Calculated properties

Within hybrid DFT (HSE06), the (10-10) surface of Co3Zn in R-3m (5.1 Å film) is found to have a calculated energy band gap of 0.00 eV.
A thin (10-11)-oriented layer of SrZn2 (about 14 Å thick, with europium in place of the outermost strontium) was studied in DFT (r2SCAN), where its calculated energy band gap equals 0.00 eV.
YSc2N3 in P21/m was studied in hybrid DFT (HSE06), where its unit-cell edge length a equals 5.680 Å, its cell length b equals 3.270 Å, its c equals 8.008 Å, its mass density equals 4.931 g/cc, its average nearest-neighbor distance ⟨dNN⟩ equals 2.255 Å and its interaxial angle β in the conventional cell equals 90.00 deg.
Within DFT (PBEsol), the (001) face of Cd2SSe in Pmmn (film 7.8 angstroms in thickness) is found to have a surface energy σ of 0.52 J/m2.